Calculated properties

r2SCAN run on ferroelectric lithium niobate, Zr replacing Li (Zr(Li)), 1 in every 8 substituted finished: unit cell dimension a = 5.205 Å, lattice parameter c = 13.96 Å, average distance from the dopant site to its 6 nearest neighbors = 2.122 Å, relative change in mean atomic volume = 3.205 %
r2SCAN run on Zr3Ti4NiSi8 (Pm, #6) finished: unit cell dimension a = 5.129 Å, lattice constant b = 3.712 Å, lattice parameter c = 13.05 Å
r2SCAN run on Hf5Si3 (P6_3/mcm, #193), Rh replacing Hf (Rh(Hf)) (15-fold site), 1 in every 20 substituted finished: unit cell dimension a = 7.840 Å, lattice parameter c = 5.478 Å, average distance from the dopant site to its 15 nearest neighbors = 3.142 Å, relative change in mean atomic volume = -1.071 %
r2SCAN run on HfSi2C3 (P3m1, #156), Ta replacing Si (Ta(Si)) (site 3 of 4), 1 in every 16 substituted finished: unit cell dimension a = 3.246 Å, lattice parameter c = 16.16 Å, average distance from the dopant site to its 4 nearest neighbors = 2.057 Å, relative change in mean atomic volume = 1.317 %
r2SCAN run on HfNb2TiO8 (Pm, #6) finished: unit cell dimension a = 6.538 Å, lattice constant b = 4.015 Å, lattice parameter c = 8.355 Å
PBEsol run on epsilon-titanium monoxide, Gd replacing Ti (Gd(Ti)) (6-fold site), 1 in every 18 substituted finished: unit cell dimension a = 5.001 Å, lattice parameter c = 2.877 Å, average distance from the dopant site to its 6 nearest neighbors = 2.237 Å, relative change in mean atomic volume = 3.194 %
r2SCAN+D3(BJ) run on Pt5Se7Te3 (P3m1) finished: unit cell dimension a = 3.841 Å, lattice parameter c = 25.43 Å
r2SCAN run on La2In3Al (Fmmm, #69), Zr replacing La (Zr(La)) (14-fold site), 1 in every 12 substituted finished: unit cell dimension a = 7.812 Å, lattice constant b = 9.760 Å, lattice parameter c = 16.85 Å, average distance from the dopant site to its 14 nearest neighbors = 3.408 Å, relative change in mean atomic volume = -2.042 %
r2SCAN run on GaAl6P3As4 (P-1, #2) finished: unit cell dimension a = 3.647 Å, lattice constant b = 6.346 Å, lattice parameter c = 11.05 Å
r2SCAN run on Ti2Pd3Ag (P4mm), Pt substituting for Ag, 1 in 4 finished: unit cell dimension a = 3.286 Å, lattice parameter c = 8.645 Å, average distance from the dopant site to its 10 nearest neighbors = 2.786 Å, relative change in mean atomic volume = -0.572 %
r2SCAN run on Sr5Pt2Sn (I4/mcm, #140) finished: unit cell dimension a = 8.251 Å, lattice parameter c = 15.37 Å
r2SCAN+D3(BJ) run on In3Te4 (R-3m) finished: unit cell dimension a = 4.283 Å, lattice parameter c = 40.87 Å [experimental value: a = 4.27, c = 40.9 Å (hR7)]
r2SCAN+D3(BJ) run on WMoSSe2Te (P3m1, #156), As replacing Se (As(Se)) (site 2 of 4), 1 in every 12 substituted finished: unit cell dimension a = 3.325 Å, lattice parameter c = 26.04 Å, average distance from the dopant site to its 3 nearest neighbors = 2.513 Å, relative change in mean atomic volume = -0.798 %
r2SCAN run on HgZn5S4Te2 (R3), Cl substituting for S (site 1 of 2), 1 in 8 finished: unit cell dimension a = 7.073 Å, lattice parameter c = 20.06 Å, average distance from the dopant site to its 4 nearest neighbors = 2.680 Å, relative change in mean atomic volume = 2.915 %
r2SCAN run on La3PdCu3 (C2, #5), Ba replacing La (Ba(La)) (12-fold site), 1 in every 15 substituted finished: unit cell dimension a = 5.922 Å, lattice constant b = 19.32 Å, lattice parameter c = 3.981 Å, average distance from the dopant site to its 12 nearest neighbors = 3.343 Å, relative change in mean atomic volume = 1.081 %
PBEsol run on FePt3 (P4/mmm, #123), Ir replacing Fe (Ir(Fe)), 1 in every 8 substituted finished: unit cell dimension a = 3.871 Å, lattice parameter c = 3.838 Å, average distance from the dopant site to its 12 nearest neighbors = 2.746 Å, relative change in mean atomic volume = 0.436 %
HSE06 run on Ag2In2STe3 (C2, #5) finished: unit cell dimension a = 13.84 Å, lattice constant b = 6.417 Å, lattice parameter c = 6.339 Å, ρ_calc = 5.653 g cm⁻³, mean NN distance = 2.637 Å, β (conventional cell) = 116.1 degrees
r2SCAN run on Ni5Cu3In4 (P3m1, #156), Pt replacing Cu (Pt(Cu)) (next to 5 In and 9 Ni), 1 in every 9 substituted finished: unit cell dimension a = 4.270 Å, lattice parameter c = 10.63 Å, average distance from the dopant site to its 14 nearest neighbors = 2.827 Å, relative change in mean atomic volume = 0.894 %
HSE06 run on BaN6 (P21/m), As substituting for N (site 5 of 6), 1 in 48 finished: unit cell dimension a = 5.476 Å, lattice constant b = 4.392 Å, lattice parameter c = 9.856 Å, relative change in mean atomic volume = 1.439 %
r2SCAN run on LuAP (LuAlO3) (Imma, #74) finished: unit cell dimension a = 5.167 Å, lattice constant b = 7.413 Å, lattice parameter c = 5.179 Å
r2SCAN run on Fe5Al2 (R-3m) finished: unit cell dimension a = 4.096 Å, lattice parameter c = 17.59 Å
PBEsol run on HfIrCoIn (F-43m, #216), Fe replacing Co (Fe(Co)), 1 in every 8 substituted finished: unit cell dimension a = 6.329 Å, average distance from the dopant site to its 8 nearest neighbors = 2.734 Å, relative change in mean atomic volume = -0.169 %
r2SCAN run on Ag8In3 (C2/m, #12) finished: unit cell dimension a = 9.398 Å, lattice constant b = 4.122 Å, lattice parameter c = 10.91 Å, ρ_calc = 9.850 g cm⁻³, mean NN distance = 2.930 Å, β (conventional cell) = 105.7 degrees
r2SCAN run on Y2GaTe (C2/c, #15), Si replacing Ga (Si(Ga)), 1 in every 10 substituted finished: unit cell dimension a = 4.354 Å, lattice constant b = 23.32 Å, lattice parameter c = 4.161 Å, average distance from the dopant site to its 9 nearest neighbors = 2.977 Å, relative change in mean atomic volume = -0.427 %